Simulation summary

Crystal, Symmetry, Theory, Result
LiAg₂F₆, C2/c, r²SCAN, highest magnetic moment on any atom 0.49 μ_B; saturation magnetisation μ_0M_s 0.00 T; energy gain of the FM state over the most stable alternative spin configuration -11 meV per magnetic atom
Gd2YAl3WO12, P1, r2SCAN+U, cell volume per atom 11.0 Å³ per atom
Eu₂Bi₂Te₂S₃, P3̄m1, "r2SCAN+U, with Eu²⁺ and U = 5 eV", lowest-lying empty 4f level position calculated with r2SCAN + Hubbard U 9.7 eV; highest filled 4f level in r2SCAN+U -0.5 eV
CdSnBi, R3̄m, r²SCAN, cell volume per atom 36.3 Å³ per atom
KTl₅S₃, R3, r2SCAN+rVV10, ΔH_f -0.55 eV per atom
MnSeO₃ (manganese selenite), Pnma, r²SCAN, crystal density 4.91 g cm⁻³; signed distance to the hull of all other phases (positive above) 112 meV per atom; cohesion energy 4.19 eV per atom
LaPdZn4Ga2, P4/mmm, r²SCAN, cell volume per atom 18.6 Å³ per atom
NaLaMn₂O₆, Imma, GGA-PBE, highest magnetic moment on any atom 2.35 μ_B; saturation magnetisation μ_0M_s 0.00 T; abs((N_↑ − N_↓)/(N_↑ + N_↓)) at E_F 0.0 %; energy gain of the FM state over the most stable alternative spin configuration -4 meV per magnetic atom